Calculations on the reaction O-H* + Hf(NMe2)4 → O-Hf(NMe2)3* + HNMe2 (Hf(NMe2)4 = tetrakis(dimethylamido)hafnium) at a full inhibitor layer of 1-hexyne (bound by BuCCH + OH* → C6H9* + H2O; 5.0 per nm²), less one molecule per cell, on amorphous HfO2 with 6.7×10¹⁴ OH/cm² (10 Pa gas pressure, 1.19 nm² cell) with transition-state theory on optB88-vdW//r2SCAN+rVV10 (remark: not checked against measurements; a surface atom is drawn up, over an unknown barrier; an unconfirmed saddle; one patch of a glass that a learned potential made; the separated products may be too high; with estimated vibrations) yield a log10 of the net rate per site in s⁻¹, ignoring competing reactions (150 °C) of -12.2, a log10 of the net rate per site in s⁻¹, ignoring competing reactions (250 °C) of -10.9 and a log10 of the net rate per site in s⁻¹, ignoring competing reactions (350 °C) of -10.0. With ωB97M-V//r2SCAN+rVV10, we obtain for the reaction O-H* + Ru(acac)2(CO)2 → O-Ru(acac)(CO)2* + Hacac (Ru(acac)2(CO)2 = bis(acetylacetonato)dicarbonylruthenium) at a full inhibitor layer of bis(dimethylamino)dimethylsilane (bound by SiMe2(NMe2)2 + H* → SiC4H12N* + C2H7N; 2.1 per nm²) on amorphous SiO2 with 4.1×10¹⁴ OH/cm² (lateral cell area: 1.45 nm²) (remark: not checked against measurements; one patch of a glass that a learned potential made; the slab has a lower form; the top may be a constrained point on the way into the layer) a transition-state energy (relative to the separated reactants) of 0.78 eV and a shift of the transition-state energy by the inhibitor (inhibited less uninhibited surface, each at its best site) of 1.01 eV. With r2SCAN+rVV10, we obtain for the reaction C8H11O2Si* + H2 → C8H12O2Si + H* at a full inhibitor layer of trimethoxy(phenyl)silane (bound by SiPh(OMe)3 → SiC8H11O2* + CH3O*; 1.1 per nm²) on bare TiN(100) (1.78 nm² cell) (remark: this method missed its lab check on layers' densities and losses; other bonds change too) a reaction energy (from the separated reactants to the separated products) of 2.52 eV. With r2SCAN+rVV10, we obtain for the reaction Mo(cht)(CO)3 → Mo(cht)(CO)2* + CO* (Mo(cht)(CO)3 = tricarbonyl(cycloheptatriene)molybdenum) at a full inhibitor layer of pyridine (bound by pyridine → C5H4N* + ½ H2; 4.7 per nm²) on bare W(110) (1.48 nm² cell) (remark: the inhibitors move aside, over an unknown barrier) a reacting Mo-C distance at the transition state of 2.63 Å and a reacting C-W distance at the transition state of 2.65 Å. Calculations on the reaction [C6H5N]H* + Ru(EtCp)2 → [C6H5N]Ru(EtCp)* + EtCpH (Ru(EtCp)2 = bis(ethylcyclopentadienyl)ruthenium) at a full inhibitor layer of aniline (bound by aniline → C6H6N* + H*; 2.7 per nm²), less one molecule per cell, on clean amorphous Al2O3 (lateral cell area: 1.11 nm²) with optB88-vdW//r2SCAN+rVV10 (remark: not checked against measurements; one patch of a glass that a learned potential made) yield a transition-state energy (relative to the separated reactants) of 2.07 eV, a reaction energy (from the separated reactants to the adsorbed products) of 0.74 eV and a reaction energy (from the separated reactants to the separated products) of 1.62 eV. With r2SCAN+rVV10, we obtain for the reaction HfCp(NMe2)3 → Hf(C5H5)(NMe2)2* + NMe2* (HfCp(NMe2)3 = (cyclopentadienyl)tris(dimethylamido)hafnium) at a full inhibitor layer of butyltrihydroxysilane (bound by Si(nBu)(OH)3 → SiC4H11O3* + ½ H2; 5.4 per nm²) on bare Cu(111) (1.48 nm² cell) (remark: not checked against measurements; a surface atom is drawn up, over an unknown barrier; from a constrained structure, not a true saddle; its electronic state is in doubt; the reference layer relaxed to a lower form) a transition-state energy (relative to the separated reactants) of 3.13 eV, an activation barrier (from the adsorbed state) of 3.71 eV and a shift of the transition-state energy by the inhibitor (inhibited less uninhibited surface, each at its best site) of 3.90 eV. With transition-state theory on rev-vdW-DF2//r2SCAN+rVV10, we obtain for the reaction Hf(OiPr)4 → C12H27HfO4* + H* (by C-H scission; Hf(OiPr)4 = tetraisopropoxohafnium) at a full inhibitor layer of (dimethylamino)trimethylsilane (bound by SiMe3(NMe2) → SiC5H14N* + ½ H2; 1.9 per nm²) on bare Ru(0001) (1.57 nm² cell, gas at 10 Pa) (remark: not checked against measurements; an unconfirmed saddle; the inhibitors move aside, over an unknown barrier; with estimated vibrations) a Arrhenius activation energy of the reaction from the adsorbed state (250 °C) of 0.73 eV and a log10 of the rate constant of the reaction from the adsorbed state in s⁻¹ (250 °C) of 4.4. With transition-state theory on ωB97M-V//r2SCAN+rVV10, we obtain for the reaction Mo(cht)(CO)3 → Mo(cht)(CO)2* + CO (Mo(cht)(CO)3 = tricarbonyl(cycloheptatriene)molybdenum) on hydroxylated monoclinic ZrO2(-111), with 4.5 bridging OH per nm² (1.33 nm² cell, gas at 10 Pa) (remark: r2SCAN+rVV10 missed its lab check on sticking probabilities; a lower, reacted state exists; includes a rearrangement of the surface; the saddle may be that of another motion; with estimated vibrations) a Arrhenius activation energy of the reaction from the adsorbed state (250 °C) of 1.91 eV and a log10 of the rate constant of the reaction from the adsorbed state in s⁻¹ (250 °C) of -5.7.